Calculated properties

At the r²SCAN level, an O vacancy near the interface of Hf0.5Zr0.5O2/SiO2 on Si(001) (2.7 Å into the amorphous Hf0.5Zr0.5O2 from interface 2, the first interface of SiO2 with Hf0.5Zr0.5O2, at a site bonded to 1 Hf + 2 Zr) (remark: one site in one model; a metastable level in HSE06; includes a wider rearrangement of the stack; not converged with the cell's size; a lower structure may be missing; the same calculation in HSE06 missed its lab check) shows a defect level (+2/+1) above EV of silicon of 0.73 eV. According to HISS, a vacancy on an O site with F incorporated, near the interface of SiO2 on Si(001) (structure model 3) (distance from interface 1 into the amorphous SiO2: 1.8 Å) (remark: one site in one model; its depth differs with its charge; the same calculation in HSE06 missed its lab check) has a defect level (+1/0) above EV of silicon of 0.96 eV and a defect level (0/-1) above EV of silicon of 1.41 eV.